First-principles data

formula; space group; system; theory; remark; result
Ti6Pb2O; P-3m1; Mn substituting for Pb, 1 in 6; HSE06 hybrid DFT; -; "mean density of states in a window of roughly ±0.4 eV centred on E_F 0.436 states/eV per atom; spin polarization near the Fermi level 5.32 %; total magnetic moment per cell 4.996 Bohr magnetons; largest on-site spin moment 4.158 Bohr magnetons"
CaGa3Pt4Sr2; No. 115; neutral Pt vacancy (site 1 of 3), 30 atoms/cell; HISS; -; mean density of states in a window of roughly ±0.4 eV centred on E_F 0.375 states/eV per atom
S3SeTaW; No. 6; Sb at the S position (site 6 of 6), 1 of 12 replaced; HSE06+D3(BJ); doubtful: the cells may differ in a second way, such as a distortion that only some of them made, so their differences needn't come from the stated change; mean density of states in a window of roughly ±0.4 eV centred on E_F 0.276 states/eV per atom
Ag3AlLa; No. 107; Sn at the Al position, 1 of 5 replaced; r²SCAN+SOC; -; mean density of states in a window of roughly ±0.4 eV centred on E_F 0.601 states/eV per atom
Co4MoRh2W; No. 38; Re at the Mo position, 1 of 4 replaced; HSEsol; -; "mean density of states in a window of roughly ±0.4 eV centred on E_F 0.392 states/eV per atom; spin polarization near the Fermi level 9.65 %; total magnetic moment per cell 18.6 Bohr magnetons; largest on-site spin moment 1.657 Bohr magnetons"
Ga3GeSr2Zn4; No. 21; neutral Ge on the Ga site (4-fold site), 30 atoms/cell; HSE06 hybrid DFT; -; mean density of states in a window of roughly ±0.4 eV centred on E_F 0.292 states/eV per atom
Co7IrRh6; No. 156; Cu at the Co position (site 7 of 7), 14.3% Cu-doped; HSE06 hybrid DFT; doubtful: the cell isn't fully relaxed; "mean density of states in a window of roughly ±0.4 eV centred on E_F 0.541 states/eV per atom; spin polarization near the Fermi level -23.09 %; total magnetic moment per cell 18.4 Bohr magnetons; largest on-site spin moment 2.396 Bohr magnetons"
TiNiAl5; P4/mmm; -; HISS; -; mean density of states in a window of roughly ±0.4 eV centred on E_F 0.327 states/eV per atom
AgCu3P4Sr2; No. 115; -; DFT-LDA; -; mean density of states in a window of roughly ±0.4 eV centred on E_F 0.349 states/eV per atom
InMg2Ni3; No. 194; -; OFR2; -; mean density of states in a window of roughly ±0.4 eV centred on E_F 0.685 states/eV per atom
Bi2InTe4; No. 166; neutral Te on the In site, 28 atoms/cell; DFT-LDA; -; mean density of states in a window of roughly ±0.4 eV centred on E_F 0.361 states/eV per atom
GaPdSc3Sn; No. 139; -; r²SCAN+D3(BJ); -; "mean density of states in a window of roughly ±0.4 eV centred on E_F 0.715 states/eV per atom; alloy formation enthalpy from the P4/mmm parent compounds Sc3PdGa2 and Sc3PdSn2 23.90 meV/atom"
Hf2Ge; I4/mcm; Re substituting for Hf, 1 in 16; HISS; -; mean density of states in a window of roughly ±0.4 eV centred on E_F 0.318 states/eV per atom
OScZr3; No. 221; -; HSE06 hybrid DFT; -; mean density of states in a window of roughly ±0.4 eV centred on E_F 0.720 states/eV per atom
tantalum disulphide (TaS2); No. 166; -; HSE06+D3(BJ); -; mean density of states in a window of roughly ±0.4 eV centred on E_F 0.342 states/eV per atom
CNbSnTi; No. 187; -; TPSS; -; mean density of states in a window of roughly ±0.4 eV centred on E_F 0.535 states/eV per atom